DFT results

Calculations on IrCo3Ni4Ge4 (space group P3m1) with PBEsol yield a cell volume per atom of 11.8 Å3/atom.
Calculations on Al3Ni2Ru (space group #164) (+1.5% equibiaxial strain in (11-20)) with HSEsol yield a cell volume per atom of 12.2 Å3/atom.
With PBEsol, we obtain for AlCsS2 (space group #15) a cell volume per atom of 30.0 Å3/atom.
With MS0, we obtain for Fe2LaMgSb2 (space group #164) (remark: doubtful) a cell volume per atom of 20.9 Å3/atom.